crystal	symmetry	system	method	remark	κ$_L$ along b at 300 K (BTE, HSE06, one element's mass modified) [W/m-K]	c-axis κ$_L$ at 300 K (HSE06, phonon BTE, one element's mass modified) [W/m-K]
MgNi4O8	R-3m	temperature: 300, mass of: Mg, mass: 175.0	Boltzmann equation in the hybrid HSE06, with Mg's mass set to 175	without scattering by spins, k-mesh untested	24.43	7.23
trigonal Cr$_2$UO$_6$	P$\bar{3}$1m	temperature: 300, mass of: U, mass: 48.0	Boltzmann equation in the hybrid HSE06, with U's mass set to 48	without scattering by spins	32.59	31.81